Simulation summary

[r²SCAN] HgCdSbP3 [P41], (112) surface (remark: may be polar): surface formation energy = 0.42 J/m^2
[r²SCAN] TlAlGe2O6 [I4_1/a, tetragonal], (211) facet (remark: may be polar): surface formation energy = 1.09 J/m^2
[r²SCAN+rVV10] Ta2W3Ge2Si8 [I4/mmm, tetragonal], (105) facet: surface formation energy = 2.37 J/m^2
[r²SCAN+rVV10] BiRhSe [P213], (100) surface: surface formation energy = 1.07 J/m^2